* ordered Ga<sub>0.75</sub>Al<sub>0.25</sub>N (Cm), +3% [001] uniaxial strain, lateral dimensions fixed: DFT (PBEsol) mean distance to the nearest neighbour 1.939 Å, shortest distance from Ga to its first shell of neighbours 1.954 Å, longest distance from Ga to its first shell of neighbours 1.986 Å